1. V_O–F pair near the monoclinic HfO2(001)/amorphous SiO2 heterointerface, 0.6 angstroms inside the SiO2 (amorphous) from interface 1: DFT-HSE06 (remark: one site in one model; a metastable level; includes a wider rearrangement of the stack; its depth differs with its charge; this method missed its lab check) E(0/-1) − E_v, m-HfO2 4.64 eV